First-principles data

the study of a defect (r²SCAN, along one configuration coordinate) predicts that P on S's site in K2PdSi5S12 (space group P4/n) has a total Huang-Rhys (HR) factor of the defect centre of 7.3.
the study of a defect (r²SCAN+rVV10, along one configuration coordinate) predicts that Mg on Sc's site in BiSc4IrSb4I30 (space group P1) has a total Huang-Rhys (HR) factor of the defect centre of 13.1 and a room-temperature linewidth of the acceptor emission band of 0.26 eV.
the study of a defect (r²SCAN+rVV10, along one configuration coordinate) gives a substitutional rubidium impurity at the strontium site (RbSr) in rhombohedral Sr$_3$Te$_2$Br$_2$ (space group R$\bar{3}$m, no. 166) a total Huang-Rhys (HR) factor of the defect centre of 41.3 and a room-temperature linewidth of the acceptor emission band of 0.45 eV.
the study of a defect (r²SCAN+rVV10, along one configuration coordinate) predicts that a substitutional sulfur impurity at the chlorine site (SCl) in tetragonal AlPaCl$_8$ (space group I$\bar{4}$, no. 82) has a total Huang-Rhys (HR) factor of the defect centre of 25.1.